DFT results

SnGe7Si2 [R3m], +2.25% biaxial strain in the (0001) plane, other dimensions held | PET-OMat-S (machine-learned potential) | E$_{strain}$: 10.48 meV/atom | average in-plane stress (σ$_{xx}$ + σ$_{yy}$)/2 (tensile > 0): 2.905 GPa
Cd2SeTe [P-4m2] | SCAN (remark: doubtful: it includes the strain energy of another functional's geometry) | relative total energy (P3m1 phase taken as zero): -4.60 meV/atom
O6 Ru1 Sr2 Zr1 [P4/mmm, tetragonal], uniaxial strain ε = -1.5% along [001] | GGA-PBEsol (remark: doubtful) | largest atomic spin magnetic moment: 0.188 Bohr magnetons | E$_{strain}$: 2.753 meV/atom
Ba3 Hf2 O9 Zr1 [P4/mmm, tetragonal] | GGA-PBEsol | mass per unit volume: 7.731 g/cc | mean nearest-neighbor separation: 2.247 angstrom | length of lattice vector a: 4.158 angstrom | unit-cell edge length c: 12.48 angstrom | average Hf-site bond length (6 nearest neighbors): 2.076 angstrom
AsTe [Fm-3m], +2.4% uniaxial strain along [111] | GGA-PBEsol | theoretical band gap: 0.00 eV
Al1 As2 In2 P1 [Imm2, orthorhombic], strained +1.5% in shear between [010] and [001] | rev-vdW-DF2 (remark: doubtful: the gap is so narrow that the bands may be inverted) | conduction-band effective mass: 0.03 m_0
Co3 Ni2 Pd2 [R3m, rhombohedral], -0.8% (0001) biaxial strain | PET-OMat-S (machine-learned potential) | E$_{strain}$: 1.955 meV/atom | average in-plane stress (σ$_{xx}$ + σ$_{yy}$)/2 (tensile > 0): -3.238 GPa
Mo2 Nb1 Si8 Ti1 [Pm, monoclinic] | r²SCAN | mass per unit volume: 5.479 g/cc | mean nearest-neighbor separation: 2.535 angstrom | length of lattice vector a: 6.752 angstrom | unit cell dimension b: 3.802 angstrom | unit-cell edge length c: 6.792 angstrom | ∠(a, c) of the conventional cell: 104.3 degrees